Computed values

AlPdBaSi2 in I-4m2, #119, La_Ba, 1 in 5 by WC (remark: doubtful: it includes the strain energy of another functional's geometry) → substitution energy -1.15 eV
BaHfNbO$_{6}$Sr in No. 216, F at the O position (FO), on 1 of 24 sublattice sites by HSE06 → density of states within about 0.4 eV of the Fermi level 0.245 states/eV per atom
F$_{8}$SrY$_{2}$ in No. 5 by SevenNet-0 (machine-learned potential) → bulk modulus 83 GPa
Ta6AuSb in P-4m2 by r2SCAN → density of states within about 0.4 eV of the Fermi level 0.873 states/eV per atom